Computed values

- L12 PtNi₃, Sc_Pt, substitution level 1/8: DFT-r2SCAN near-Fermi-level density of states (DOS, window half-width ≈ 0.4 eV) 1.050 states/eV per atom, spin polarization P close to the Fermi level -65.44 %, net spin magnetization integrated over the cell 18.84 μB, largest local magnetic moment (spin contribution) 0.776 μB
- Ir1 Nb1 Ti1 V1(110) slab [F-43m, no. 216], thickness t = 6.5 Å: DFT-HSE06 (remark: doubtful: it includes the strain energy of another functional's geometry) surface energy per unit area 2.7 J m-2
- Cu2 In1 Zr1(110) slab [Fm-3m, no. 225], thickness t = 9.0 Å: DFT-r2SCAN workfunction 4.5 eV
- Ca3 Ga1 In1 [Cmcm, no. 63]: HLE17 near-Fermi-level density of states (DOS, window half-width ≈ 0.2 eV) 0.548 states/eV per atom
- Ge1 Nb1 Pd1 [P-62m, no. 189], Ge_Pd (q = 0), 27-atom host supercell, chemical potentials taken from the elemental phases: vdW-DF-C09 (remark: doubtful: it includes the strain energy of another functional's geometry) formation enthalpy 1.4 eV
- Rb2RuCl5Br [I4mm], (100) surface, 3.5 Å film: HSEsol computed bandgap energy 1.8 eV
- Ba2 La1 O6 Ru1 [P-1, no. 2], V_O (q = 0) (site 3 of 3), 30-atom host supercell, chemical potentials taken from the elemental phases: vdW-DF (remark: not the ground state; doubtful: it includes the strain energy of another functional's geometry) formation enthalpy 4.1 eV
- Al5 Cu1(101) slab [P4/mmm, no. 123], thickness t = 13.6 Å: DFT (LDA) (remark: doubtful: it includes the strain energy of another functional's geometry) surface energy per unit area 1.2 J m-2
- Bi2 Ca1 Sn2(10-11) slab [R-3m, no. 166], thickness t = 7.7 Å: SOGGA (remark: doubtful: it includes the strain energy of another functional's geometry) surface energy per unit area 0.7 J m-2
- Hf2 S1 [P6₃/mmc, no. 194], Y_Hf, substitution level 1/16: PET-OMat-S (machine-learned potential) substitutional energy 0.2 eV
- CoAgCu4 [P4mm]: DFT-PBEsol aggregate shear-wave velocity VS 2.436 km/s, Debye temperature from elastic constants 354.8 K
- YCo2Si2 [I4/mmm], (100) surface, 3.8 Å film: DFT-PBEsol workfunction 4.3 eV